Calculated properties

Mo3P2 (space group P4/mbm, no. 127) by PBEsol → lowest optical phonon at the zone centre (negative if imaginary) -71.68 cm⁻¹, reflectance at 589 nm 66.49 %, refractive index at 589 nm 2.600, extinction coefficient at 589 nm 4.251, refractive index at 193 nm 2.307, extinction coefficient at 193 nm 2.495
C22H4F8O2 (space group P-1) by rVV10 → lowest optical phonon at the zone centre (negative if imaginary) 35.14 cm⁻¹
Sc6MnGeN (space group F-43m) by PET-OMat-S (machine-learned potential) → lowest optical phonon at the zone centre (negative if imaginary) -105.7 cm⁻¹
Fe2Co3In (space group C2/m) by PET-OMat-S (machine-learned potential) → lowest optical phonon at the zone centre (negative if imaginary) 118.2 cm⁻¹
Ca4PdO6 (space group R-3c) by PBEsol → lowest optical phonon at the zone centre (negative if imaginary) 111.1 cm⁻¹, mean electronic relative permittivity 5.117, long-wavelength refractive index (mean over directions) 2.262
NaCaLuF6 (space group P3) by PET-MAD-S 1.6 (machine-learned potential) → lowest optical phonon at the zone centre (negative if imaginary) 63.47 cm⁻¹
Ta2TiO6 (space group Cm) by MACE-MPA-0 (machine-learned potential) → lowest optical phonon at the zone centre (negative if imaginary) 58.55 cm⁻¹
CaYFe2O5 (space group P4/mmm) by PET-OMat-S (machine-learned potential) → lowest optical phonon at the zone centre (negative if imaginary) -134.5 cm⁻¹